Simulation summary

amorphous InGaZnO₄ cooled from the melt at 3 K/ps, Zn atom (neighbours O at 1.91, 1.94, 2.09, 2.17 and 2.29 Å; nearest metal Ga at 2.95 Å; 4.87 Å from the defect) at an O vacancy holding one H (charge 0; as H on metal; the missing O was bonded to 1 In, 1 Ga and 2 Zn; nearest metals Ga at 1.8 Å, Zn at 2.1 Å, In at 2.4 Å, Zn at 2.5 Å and Ga at 3.5 Å) by HSE06 on r2SCAN geometries (remark: not checked against measurements; a learned potential made the glass; it may ionize in a larger cell; the isotropic part lacks core polarization; this form is never the stable one in HSE06) -> isotropic ⁶⁷Zn hyperfine coupling 18.5 MHz, principal ⁶⁷Zn hyperfine value (smallest in size) 17.7 MHz, principal ⁶⁷Zn hyperfine value (middle in size) 17.9 MHz, principal ⁶⁷Zn hyperfine value (largest in size) 19.9 MHz